First-principles data

| compound | system | functional | remark | total spin-up minus spin-down population of the C atoms [electrons] | total spin-up minus spin-down population of the Si atoms [electrons] | total spin-up minus spin-down population of the V atoms [electrons] |
|---|---|---|---|---|---|---|
| 4H-silicon carbide | vanadium substituting for silicon next to interstitial carbon, 4H, charge +1, S=1, k-site Si, nearly C_3v-symmetric | DD-PBE0 on HSE06 geometries | the ground state is unsure | 0.90 | 0.21 | 0.90 |